Crystal  Symmetry  Theory  Theoretical Eg [eV]  expt.
silica  Cc  hybrid DFT (HSE06)  7.5  SiO2 (phase not stated): band gap 9.0 eV (300 K)
Ba₇Ca₂Si₁₂O₁₅C₆N₂₀  P1  PBE0  5.8  -
Al5AsP4  I-4  hybrid DFT (HSE06)  2.2  -
AlBeCaSiAs  P3m1  DFT (r2SCAN)  0.2  -